Calculated properties

crystal	symmetry	system	lab value	theory	remark	result
TiTaGe	#129	-	-	PBEsol	-	D(E) averaged from about 0.2 eV below to about 0.2 eV above E$_F$ 0.593 states/eV per atom
Pr$_3$Sn	#221	-	-	HSE06	-	theoretical VBM–CBM gap 0.00 eV
TaCoTe$_2$	#14	-	-	PBEsol+DMFT	-	theoretical VBM–CBM gap 0.00 eV
Pb$_2$SnZnSe$_4$	#6	-	-	PET-OMat-S (machine-learned potential)	-	lowest ω$_{opt}$(Γ) (< 0 if imaginary) 18.48 1/cm
WMo$_8$	#139	-	-	r2SCAN	-	lattice parameter a 9.458 Å; unit-cell parameter c 3.154 Å; ρ 11.20 g/cm³; mean nearest-neighbour distance 2.730 Å
Cd2As3I	C2/c	-1% biaxial strain in the (010) plane	-	PET-OMAD-S+D3(BJ) (machine-learned potential)	-	strain-induced change in total energy 0.954 meV/atom; mean in-plane stress σ$_∥$ (positive = tensile) -0.624 GPa
ZrHf$_3$N$_4$	#65	-	-	revTPSS	-	theoretical VBM–CBM gap 0.00 eV
C26H28N4O2	P21/c	at 1 GPa	-	GW (G0W0@PBE)	-	theoretical direct gap E$_g$,dir 3.413 eV
Cs2NaCoC6N6	Fm-3m	+3.6% biaxial strain in the (001) plane, other dimensions held	-	HSE06	doubtful	reciprocal of the direction-averaged inverse hole effective mass 5.312 mₑ
InSbSSe$_2$	#156	-	-	HSE06+BSE	-	optical transition energy (median) 3.326 eV
Pb$_2$Cd$_2$S$_3$Se	#160	-	-	PBEsol	-	theoretical VBM–CBM gap 0.61 eV
NpAl3	Pm-3m	-	-	PBEsol	not the ground state; without LO-TO splitting	maximum zone-center phonon frequency (no LO-TO splitting) 279 1/cm
C$_{17}$H$_{22}$B$_{10}$	#2	at 1 gigapascals	-	rVV10	-	lowest ω$_{opt}$(Γ) (< 0 if imaginary) 51.52 1/cm
SnSi5N8	I-4	-	-	HSE06	-	theoretical direct gap E$_g$,dir 4.993 eV
MgBeZn$_2$Se$_4$	#39	-	-	r2SCAN	-	effective mass of electrons 0.18 mₑ
HfTa$_2$AlC$_4$	#2	-	-	rMS-RPBEl	-	theoretical VBM–CBM gap 0.00 eV
Fe$_2$Pt$_3$Co$_7$	#12	-	-	SevenNet-l3i5 (machine-learned potential)	-	B$_0$ 248 GPa
thortveitite (Sc$_2$Si$_2$O$_7$)	-	at 10 gigapascals	Sc2Si2O7 (thortveitite, C2/m) at ambient pressure: refractive index 1.809 (single crystal, at 589 nm, greatest principal value)	G0W0+BSE	-	exciton binding energy (lowest direct state) 1.168 eV; energy of the lowest optically active exciton 7.255 eV; absorption edge at α = 10 μm⁻¹ 7.466 eV; reflectance at 589 nm 8.457 %; refractive index at 589 nm 1.820; refractive index at 193 nm 2.155
SrPt3B	P4mm	-	-	PBEsol	-	D(E) averaged from about 0.2 eV below to about 0.2 eV above E$_F$ 0.355 states/eV per atom; arithmetic mean of the Voigt and Reuss shear moduli 50.54 GPa; VRH Young's modulus 137.7 GPa; C$_{11}$ 225.7 GPa; C$_{12}$ 141.2 GPa; C$_{13}$ 132.4 GPa
CdZn$_5$S$_5$Se	#156	-	-	PBEsol	without LO-TO splitting	maximum zone-center phonon frequency (no LO-TO splitting) 343 1/cm
PtPd$_5$	#12	-	-	MACE-MPA-0 (machine-learned potential)	-	volume 15.5 Å³ per atom
Ca4GaTaO8	Cmmm	-	-	r2SCAN	-	theoretical VBM–CBM gap 4.11 eV
GaBP$_2$	#115	-	-	r2SCAN	-	aggregate shear-wave velocity V$_S$ 4.907 km/s; Debye temperature from elastic wave velocities 644.5 K
BaHfAs$_2$O$_8$	#12	-	-	PBEsol	-	volume 15.8 Å³ per atom
Zr$_6$AuSn	#200	-	-	WC	-	D(E) averaged from about 0.2 eV below to about 0.2 eV above E$_F$ 0.592 states/eV per atom
CrMn$_3$Te$_8$	#166	-	-	rev-vdW-DF2	-	D(E) averaged from about 0.4 eV below to about 0.4 eV above E$_F$ 0.571 states/eV per atom; spin polarization near E$_F$ -0.99 %; maximum local spin moment 2.966 μ_B
Ni5CdP	P4/mmm	on the lattice of Ni5InP	-	HSE06	-	theoretical VBM–CBM gap 0.00 eV
Pb$_4$CdS$_3$Se$_2$	#139	-	-	HSE06	-	theoretical VBM–CBM gap 0.86 eV
TaWMo$_2$Co$_{12}$	#187	-	-	optPBE-vdW	-	magnetization M 0.21 μB/atom
AgFeI$_4$	#5	-	-	SOGGA11	-	magnetization M 0.00 μB/atom
SrPd$_4$O$_8$	#166	+3% isotropic strain within the (0001) plane	-	PET-MAD-S 1.6 (machine-learned potential)	-	strain-induced change in total energy 20.13 meV/atom; mean in-plane stress σ$_∥$ (positive = tensile) 6.965 GPa
Mg$_3$Al$_3$Si$_2$TaO$_{14}$	#150	-	-	PBEsol	-	lowest ω$_{opt}$(Γ) (< 0 if imaginary) -142.5 1/cm; average ε$_∞$ 3.349; directionally averaged long-wavelength refractive index 1.830; birefringence Δn (n$_e$ − n$_o$) 0.072